Within ωB97M-V/SMD//B3LYP-D4, the oxidative attack of peracetic acid on the Si–Ge bond of Si(OH)3–Ge(GeH3)3 (a cluster mimicking SiGe) in aqueous medium (3 further explicit waters, etchant at 1 mol/L, multistep oxidation) (remark: this method missed its lab check; in ωB97M-V/SMD it lies below a neighboring minimum, so is no barrier from that side) is found to have a G_rel of the 2nd TS (H transfer, 25 °C, reference: reactants at infinite separation) of 55.4 kJ/mol.
Within r2SCAN meta-GGA, an O atom (bonded to 2 In and 2 Ga; 2.80 Å from the defect) at an O vacancy with one H 4.1 Å away (charge -1; as H on metal; the missing O was bonded to 2 Ga and 1 Zn; the metals nearest to the vacant site are In at 2.0 Å, In at 2.1 Å, In at 2.4 Å, Ga at 2.8 Å and Ga at 3.5 Å) in amorphous InGaZnO4 (remark: such values missed their lab check; a learned potential made the glass; it may ionize in a larger cell; metals trap two of the electrons, and in HSE06 such forms are almost never as stable as charge +1) is found to have a ¹⁷O quadrupole coupling constant (C_Q) of -2.08 MHz and an asymmetry parameter η of the electric field gradient tensor of 0.53.
Within RPBE//rev-vdW-DF2, CH2CHCH2* → CH2CHCH* + H* on the Ni-terminated δ-Ni2Si(100) surface (b < a < c setting) with 11.5 Si/nm² preadsorbed (1.05 nm² cell) (remark: the surface itself rearranges; the layer rearranges into a higher form than its reference, and a lower one may exist; the barrier may be too high, as the path starts above the reactants' lowest state) is found to have an Ea,rev (from separately adsorbed products) of 1.15 eV.
A magnesium-on-hafnium substitution neighboring an interstitial copper atom (Mg_{Hf}–Cu_{i}) in baddeleyite-type HfO2 (charge +2, spin 1/2, about C1 symmetry, nucleus: Cu with 4 O at 1.81 to 1.84 Å, 1 Mg at 2.49 Å and 1 Hf at 2.65 Å, part of the defect, 3.57 Å from the atom with the most spin) was studied in DD-PBE0 on HSE06 geometries (remark: not checked against measurements), where its copper-63 quadrupolar coupling constant equals 72.6 MHz.
Within r2SCAN meta-GGA, zinc blende GaN doped with 16.7% Sb on the cation sites (stress-free, one quasi-random Ga40Sb8N48 cell) (remark: not checked against measurements; sensitive to the k-mesh or electronic state) is found to have a total energy relative to the wurtzite structure of 4.8 meV per formula unit.
Within PBEsol on r²SCAN+rVV10 geometries, a slab model of the tetragonal ZrO2 (101) surface (P42/nmc, free-standing, 6 cation layers) (indexed on a 3.6 × 3.6 × 5.2 Å cell, bare, doped with 1 Nb for Zr and 1 N for O per 45 Å² cell, dopants in the second cation layer) (remark: not checked against measurements) is found to have a solution energy of niobium for host + monoclinic NbON → Nb-doped host + monoclinic ZrO2 of 0.463 eV per Nb and a ΔE_vac(doped) − ΔE_vac(undoped) with ΔE_vac taken as dopant-side face minus far face of -0.01 eV.
Within HSE06 ΔSCF, an added Si atom (bonded to 1 O at 1.70 Å and 1 As at 2.50 Å with an angle of 103°; 0.2 Å into the In0.5Ga0.5As from the interface) at a Ga dangling bond (backed by two As and one O) with Si in place of the Ga (charge 0; 0.2 Å into the In0.5Ga0.5As from the interface) in a stack of Al2O3-covered, cation-terminated In0.5Ga0.5As(001) (remark: atoms' shifts narrowly missed their lab check; one small model of the interface; the alloy is an ordered stand-in) is found to have a Si 2p BE referenced to the In0.5Ga0.5As VBM (calibrated to a single experimental peak) of 100.26 eV.
A fluorine-on-oxygen substitution neighboring a tungsten-on-hafnium substitution (F_{O}–W_{Hf}) in ordered Hf0.5Zr0.5O2 (space group Pc) (polar orthorhombic phase, Hf and Zr in alternate (001) planes, charge 0, spin 3/2, on the O site with 2 Hf and 1 Zr at a mean 2.11 Å, about C1 symmetry, nucleus: Hf with 7 O at 2.04 to 2.23 Å, 3.33 Å from the atom with the most spin) was studied in DD-PBE0 on HSE06 geometries, where its net spin within the atom's Voronoi cell equals 0.008 electrons.
Pca21 HfO2 with N replacing 3.12% of the anions and H replacing 3.12% of the anions (stress-free, Hf32O60N2H2 cell) was studied in r²SCAN+rVV10, where its ECN of H equals 2.9 and its mean bond distance of H to its bonded neighbours equals 2.193 angstrom.
An O vacancy with added N (charge 0; spin moment 1 μB; 2.2 Å into the amorphous InGaZn4O7 from the interface; nearest its centre are N at 0.0 Å, Zn at 1.9 Å and Zn at 1.9 Å) in a stack of amorphous Al2O3 film on amorphous InGaZn4O7 was studied in PBEsol on HSE06 geometries (remark: atoms' shifts narrowly missed their lab check; one small model of the interface), where its initial-state shift in the 1s binding energy of one oxygen atom caused by the defect centered 3.1 Å away equals 0.17 eV, its defect-induced O 1s core-level binding energy shift (initial-state approximation, mean of 2 atoms at 3.2 Å from the defect centre) equals -0.07 eV, its initial-state shift in the 1s binding energy of one oxygen atom caused by the defect centered 3.3 Å away equals -0.03 eV, its defect-induced O 1s BE shift without final-state effects (mean of 4 atoms 3.5 Å from the defect center, lower signed value of the 2 site types there) equals -0.04 eV, its defect-induced chemical shift of the oxygen 1s binding energy (initial state, one atom, higher-valued of 2 environments at 3.5 Å from the defect centre) equals 0.07 eV and its initial-state shift in the 2p binding energy of one aluminum atom caused by the defect centered 3.6 Å away equals 0.07 eV.
The reaction CH3* → CH2* + H* (decomposition of an adsorbed fragment; the group's H moves to a surface N atom that is three or more bonds from its site, and its C atom bonds to a surface In atom that is two bonds from its site) at two bonded surface atoms (In-CH3 and N-H) on otherwise bare InN(10-10) (1.61 nm² cell) was studied in transition-state theory on RPBE//r²SCAN+rVV10 (remark: r2SCAN+rVV10 missed its lab check on barriers; its electronic state is in doubt; the path was followed in a higher electronic state), where its log k (base 10, s⁻¹), 400 °C equals 3.4, its log k (base 10, s⁻¹), 550 °C equals 5.1 and its log k (base 10, s⁻¹), 700 °C equals 6.2.
Au substituting for Hf at the I2 intrinsic stacking fault on (0001) in Hf (space group P6_3/mmc) was studied in PBEsol on r²SCAN geometries (remark: not checked against measurements), where its segregation energy at the site closest to the fault plane (negative = bound) equals -0.269 eV.
a T-phase (P4mm) PbZr0.5Ti0.5O3 (001) layer between two grounded Rh (001) contacts (16 cation planes thick, ending in (Zr,Ti)O2 below and PbO above, ordered alloy, fcc Rh strained to fit the film, single domain, at the bottom electrode) was studied in LDA on r²SCAN+rVV10 geometries (remark: the same calculation in r2SCAN+rVV10 missed its lab check; the electrode is strained by up to 6.0%; an interface reacted; includes any change in the interface's bonding), where its change in the interfacial barrier EC − EF on ferroelectric switching (P away from minus toward the electrode) equals 0.66 eV.
Within PBEsol on HSE06 geometries, Ge on Ga's site next to N on O's site in β-Ga2O3 (space group C2/m) (charge +1, spin 1/2, on the Ga site with 4 O at a mean 1.84 Å and the O site with 3 Ga at a mean 1.87 Å, about C1 symmetry, nucleus: O with 3 Ga at 1.85 to 1.95 Å, 2.66 Å from the atom with the most spin) is found to have a Fermi contact hyperfine coupling a_iso of ¹⁷O of -18.7 MHz, an A_dip(¹⁷O) (A∥ = A_iso + 2A_dip) of -16.9 MHz, a quadrupolar coupling constant χ of oxygen-17 of 4.45 MHz and a net spin within the atom's Voronoi cell of 0.103 electrons.
Within rev-vdW-DF2, the reaction Ir(chd)* → Ir(cyclo[CH2CHCHCHCHCH])* + H* on Ir(100) (chd: 1,3-cyclohexadiene) (remark: this method puts whole depositions too far uphill) is found to have a surface reaction energy ΔE, each adsorbate in its own cell of -0.42 eV.
the reaction AlH3(N(CH3)3)* → AlH2(N(CH3)3)* + H* on Al-terminated RuAl(100) precovered with 2.5 Me-amd per nm² (1.61 nm² cell, Me-amd: N,N'-dimethylacetamidinate) was studied in harmonic transition-state theory on r²SCAN+rVV10//rev-vdW-DF2 (remark: the same calculation in rev-vdW-DF2 missed its lab check on clean surfaces' barriers; may be too fast, as any rise to the separated fragments isn't counted), where its log10 of the forward rate constant in s⁻¹ at 200 °C equals 4.1, its log10 of the forward rate constant in s⁻¹ at 300 °C equals 5.6 and its log10 of the forward rate constant in s⁻¹ at 400 °C equals 6.8.
A titanium-on-silicon substitution neighboring an interstitial hydrogen atom (Ti_{Si}–H_{i}) in β-Si3N4 (net spin 0 μB at charge +1 and 1 μB at charge 0, in a metastable form at charge 0) was studied in HSE06 hybrid DFT (remark: such values missed their lab check), where its E_rel (q = +1, from the q = 0 geometry) equals 0.80 eV, its Huang–Rhys factor S for relaxation in charge state +1 from the geometry of charge state 0 equals 11, its effective vibrational energy ħΩ of the charge +1 state along the +1/0 configuration coordinate equals 66 meV, its E_rel (q = 0, from the q = +1 geometry) equals 0.80 eV, its Huang–Rhys factor S for relaxation in charge state 0 from the geometry of charge state +1 equals 11 and its effective vibrational energy ħΩ of the charge 0 state along the +1/0 configuration coordinate equals 63 meV.
Within r²SCAN+rVV10, a Cl atom (bonded to Ti of the surface; one of 2 alike) of reacted WCl6 (split into Cl4W (on N and Ti) and 2 × Cl (on Ti)) on clean TiN(100) surface (coverage 0.86 per nm²) (remark: other products may be lower) is found to have an adsorbate–surface Cl–Ti bond length of 2.30 angstrom and a vertical offset Δz from the highest non-H atom of the pre-adsorption surface of 2.4 angstrom.
a single Ti adatom on W(211) was studied in GGA-PBEsol (remark: the same calculation in r2SCAN+rVV10 missed its lab check on metal adatoms), where its adatom adsorption energy E_ads (gas-phase atom as zero, negative if bound) equals -6.495 eV.
near-interfacial oxygen vacancy in the Al2O3/Al0.25Ga0.75N(0001) system (0.8 Å into the amorphous Al2O3 from interface 1, the Ga face, (0001), of Al0.25Ga0.75N against Al2O3, at a site bonded to 2 Al + 1 Ga) was studied in HISS (remark: one site in one model; a metastable level in HSE06; a lower structure may be missing; the same calculation in HSE06 missed its lab check), where its +2/+1 trap level above the Al0.25Ga0.75N valence band edge equals 2.77 eV.
Within PBEsol on HSE06 geometries, a beryllium-on-silicon substitution (Be_{Si}) in 4H-SiC (space group P6_3mc) (4H polytype, charge 0, spin 1, on the hexagonal site of Si, about Cs symmetry, nucleus: C with 3 Si at 1.87 Å and 1 Be at 2.07 Å, with the most spin, mean of 2 alike) is found to have a ¹³C isotropic hyperfine parameter a_iso of 16.1 MHz, a b(¹³C) (where A∥ = a + 2b) of 12.5 MHz and a net spin within the atom's Voronoi cell of 0.296 electrons.
the homogeneous gas-phase step Ta(N(CH3)2)5 + H ⟶ H2 + Ta(CH3NCH2)(N(CH3)2)4 was studied in r²SCAN-D4//ωB97X-D3(BJ) (remark: the same calculation in ωB97M-V missed its lab check on activation energies), where its enthalpy of activation at 298 K (doublet pathway, from separated reactants) equals -22.4 kJ/mol.
Decohesion at a (111) layer of copper atoms substituting for cobalt in CoSi2 (space group Fm-3m) (fluorite-type structure, 2.05 Cu per nm² or 1 per 4 primitive cells of the plane, neutral cell, cut between atomic planes 1.53 Å apart, with Si outermost on both sides) was studied in RPBE on rescaled r²SCAN geometries (remark: not checked against measurements), where its change in relaxed cleavage energy per copper atom (energy of segregation from the crystal to the cleaved surface, negative means embrittlement) equals -0.42 eV, its relative change in relaxed W_sep vs. the pure crystal equals -5.1 % and its relaxed work of separation W_sep (both surfaces combined) equals 2.49 J m⁻².
Within r²SCAN ΔSCF, an O atom (neighbours Ga at 1.89 Å (which has 4 O), Ga at 1.90 Å (5 O), In at 2.33 Å (6 O), In at 2.48 Å (6 O)) in a-InGaZnO (In:Ga:Zn = 2:1:2) (defect-free, quenched sample 7) (remark: not checked against measurements; a learned potential made the glass) is found to have an EB(O 1s) − ⟨EB(O 1s, defect-free film)⟩ of 0.78 eV.
Within PW6B95-D3(BJ)//ωB97X-D3(BJ), the homogeneous gas-phase silylation step SiF4 + Si2Cl6 → SiCl3SiF3 + SiCl3F (remark: not checked against measurements) is found to have a ΔH‡(298 K) relative to separated reactants on the singlet surface of 282.8 kJ/mol.
A substitutional nickel dopant (Ni_{C}) in diamond (C) (charge 0, spin 1, about C3v symmetry) was studied in PBEsol on HSE06 geometries, where its total net spin on carbon atoms equals 1.28 electrons and its total net spin on nickel atoms equals 0.72 electrons.
Within TASK, oxygen vacancy with incorporated hydrogen near the interface between amorphous Al2O3 and the amorphous SiO2 beneath it (0.5 Å into the amorphous SiO2 from interface 1) (remark: one site in one model; a metastable level in HSE06; the defect moves or rebonds away from this site; includes a wider rearrangement of the stack; the same calculation in HSE06 missed its lab check) is found to have an Et − Ev (0/-1), a-Al2O3 of 3.23 eV.
Within LAK on r²SCAN geometries, a metal with a share of the trapped electrons at interstitial H (charge -1; with two electrons trapped on metals) in In-Zn-O in the amorphous phase (In:Zn at. ratio 1:3) (remark: such values missed their lab check, which had only other elements; a learned potential made the glass; most sites may ionize in a larger cell; most sites include a lasting rearrangement of the glass; most sites are probably less stable than at charge +1) is found to have a ¹¹⁵In NMR quadrupolar coupling magnitude abs(C_Q), averaged over the 3 sites with 5 In–O bonds each of 144 MHz.
Within r²SCAN on r²SCAN+rVV10 geometries, a B atom (in B2H5; bonded to 3 H and B, and to 3 Cu of the surface) of the adsorbed product of the step B2H6 → H* + B2H5* (B2H6 dissociates at its B-H bond) on bare Cu(111) (coverage 1.14 per nm²) (remark: the product may have lower forms) is found to have a net Bader charge of the boron atom in the ground state of 1.07 e, a final-state Bader charge of B, including the core-hole charge of -0.45 e and a Bader electrons gained by the adsorbate upon core-hole creation (overestimates the charge transfer) of 1.03.
A germanium-on-yttrium substitution (Ge_{Y}) in cubic Y2O3 (space group Ia-3) (on the Y site with 6 O neighbours at a mean 2.28 Å, net spin 0 μB at charge -1 and 1 μB at charge -2, in a metastable form at charge -1) was studied in HSE06 hybrid DFT (remark: from an extrapolated curve; such values missed their lab check), where its E_rel (q = -2, from the q = -1 geometry) equals 1.62 eV.
Within HSE06 hybrid DFT, a substitutional gold dopant neighboring an interstitial manganese atom (Au_{Si}–Mn_{i}) in diamond cubic Si (charge +1, spin 3/2, about C3v symmetry, nucleus: Si with 4 Si at 2.33 to 2.36 Å, 6.01 Å from the atom with the most spin, mean of 3 alike) (remark: may be spin-contaminated; sensitive to the k-mesh; the isotropic part lacks core polarization) is found to have a ²⁹Si A-tensor principal component of least magnitude of 2.27 MHz, an intermediate-magnitude principal value of the ²⁹Si hyperfine tensor of 2.55 MHz and a ²⁹Si principal hyperfine coupling constant of largest magnitude of 5.66 MHz.
A boron-on-aluminum substitution neighboring a magnesium-on-aluminum substitution (B_{Al}–Mg_{Al}) in wurtzite AlN (space group P6_3mc) (charge +1, spin 1, about Cs symmetry) was studied in PBEsol on HSE06 geometries, where its total net spin on aluminum atoms equals 0.04 electrons, its total net spin on boron atoms equals 0.00 electrons, its total net spin on magnesium atoms equals 0.02 electrons and its total net spin on nitrogen atoms equals 1.94 electrons.